CoNiCu2 (Pmmm) | MS2 | electronic density of states near the Fermi level (within about 0.2 eV): 0.638 states/eV per atom | mean magnitude of the group velocity on the Fermi surface: 3.821 10⁵ m/s | spin polarization near the Fermi level: -51.67 % | largest atomic spin magnetic moment: 1.849 μ_B